Calculated properties

Formula	Symmetry	Functional	Result
C6Si5Ti	P3m1	PET-OMAD-S (machine-learned potential)	elastic modulus C44 75.34 GPa; Hill-averaged Poisson ratio 0.251; isotropic aggregate VP 10.36 km s⁻¹; S-wave velocity of the polycrystalline material 5.979 km s⁻¹; θD from the mean sound velocity 894.7 K
MgCdSSe	P63mc	PET-OMat-S (machine-learned potential)	elastic modulus C44 14.75 GPa; Hill-averaged Poisson ratio 0.344; isotropic aggregate VP 4.253 km s⁻¹; S-wave velocity of the polycrystalline material 2.072 km s⁻¹; θD from the mean sound velocity 232.7 K
SnGeSeTe	P4mm	PBEsol	elastic modulus C44 4.28 GPa; Hill-averaged Poisson ratio 0.308
InGa2AlSb4	P3m1	PBEsol	elastic modulus C44 21.03 GPa; Hill-averaged Poisson ratio 0.276; Vickers hardness (empirical model) 3.845 GPa; isotropic aggregate VP 3.945 km s⁻¹; S-wave velocity of the polycrystalline material 2.195 km s⁻¹; θD from the mean sound velocity 233.8 K
C3Mo2Ti	I4/mmm	PET-OMAD-S (machine-learned potential)	elastic modulus C44 116.0 GPa; Hill-averaged Poisson ratio 0.281; isotropic aggregate VP 8.083 km s⁻¹; S-wave velocity of the polycrystalline material 4.463 km s⁻¹; θD from the mean sound velocity 686.2 K
BTeTi2	R-3m	PET-OMat-S (machine-learned potential)	elastic modulus C44 81.70 GPa; Hill-averaged Poisson ratio 0.242; isotropic aggregate VP 6.023 km s⁻¹; S-wave velocity of the polycrystalline material 3.512 km s⁻¹; θD from the mean sound velocity 456.8 K
Co3TiZn2	P4/mmm	PET-OMat-S (machine-learned potential)	elastic modulus C44 94.24 GPa; Hill-averaged Poisson ratio 0.306; isotropic aggregate VP 5.598 km s⁻¹; S-wave velocity of the polycrystalline material 2.962 km s⁻¹; θD from the mean sound velocity 427.7 K
ordered Ga0.4Al0.6P0.6As0.4	R3m	GFN1-xTB (tight binding)	elastic modulus C44 29.47 GPa; Hill-averaged Poisson ratio 0.276; Vickers hardness (empirical model) 5.163 GPa; isotropic aggregate VP 5.630 km s⁻¹; S-wave velocity of the polycrystalline material 3.132 km s⁻¹; θD from the mean sound velocity 370.2 K
Ge2Ir2MgY	P-3m1	SevenNet-0 (machine-learned potential)	elastic modulus C44 25.78 GPa; Hill-averaged Poisson ratio 0.376; isotropic aggregate VP 4.181 km s⁻¹; S-wave velocity of the polycrystalline material 1.863 km s⁻¹; θD from the mean sound velocity 240.2 K
AlCuPd2	I4/mmm	PET-OMat-S (machine-learned potential)	elastic modulus C44 82.99 GPa; Hill-averaged Poisson ratio 0.342; isotropic aggregate VP 5.063 km s⁻¹; S-wave velocity of the polycrystalline material 2.479 km s⁻¹; θD from the mean sound velocity 344.6 K
Cd6S2Se3Te	P3m1	PET-OMat-S (machine-learned potential)	elastic modulus C44 12.60 GPa; Hill-averaged Poisson ratio 0.350; isotropic aggregate VP 3.550 km s⁻¹; S-wave velocity of the polycrystalline material 1.704 km s⁻¹; θD from the mean sound velocity 184.4 K
H6LiNa2Rh	P-3m1	PET-MAD-S 1.6 (machine-learned potential)	elastic modulus C44 2.40 GPa; Hill-averaged Poisson ratio 0.295; isotropic aggregate VP 3.885 km s⁻¹; S-wave velocity of the polycrystalline material 2.094 km s⁻¹; θD from the mean sound velocity 308.6 K
Pd2Tl3	P-3m1	PET-OMat-S (machine-learned potential)	elastic modulus C44 15.18 GPa; Hill-averaged Poisson ratio 0.391; isotropic aggregate VP 2.610 km s⁻¹; S-wave velocity of the polycrystalline material 1.104 km s⁻¹; θD from the mean sound velocity 130.5 K
La4PbRh4Si3	I4mm	PET-MAD-S 1.6 (machine-learned potential)	elastic modulus C44 30.66 GPa; Hill-averaged Poisson ratio 0.273; isotropic aggregate VP 3.434 km s⁻¹; S-wave velocity of the polycrystalline material 1.919 km s⁻¹; θD from the mean sound velocity 225.1 K
ordered In0.6Ga0.4N	I-4m2	PET-OMAD-S (machine-learned potential)	elastic modulus C44 89.75 GPa; Hill-averaged Poisson ratio 0.309; Vickers hardness (empirical model) 9.739 GPa; isotropic aggregate VP 5.909 km s⁻¹; S-wave velocity of the polycrystalline material 3.107 km s⁻¹; θD from the mean sound velocity 431.6 K
Fe3GeAl2	P4/mmm	PET-OMat-S (machine-learned potential)	elastic modulus C44 108.1 GPa; Hill-averaged Poisson ratio 0.275; isotropic aggregate VP 6.438 km s⁻¹; S-wave velocity of the polycrystalline material 3.589 km s⁻¹; θD from the mean sound velocity 521.7 K